DFT results

PdZn3 (space group C2/m) was studied in HISS, where its DOS near EF (about ±0.4 eV) equals 0.225 states/eV per atom.